DFT results

| Compound | Symmetry | Method | Sommerfeld coefficient [mJ/(mol K²)] |
|---|---|---|---|
| Zn2KSb2 | I4/mmm | PBEsol with the coupling to phonons | 3.47 |
| CsCl-type MgNd | - | PBEsol with the coupling to phonons | 7.42 |
| Cu4ZrCa2 | R-3m | PBEsol with the coupling to phonons | 14.52 |
| BaRuP | P4/nmm | PBEsol with the coupling to phonons | 6.06 |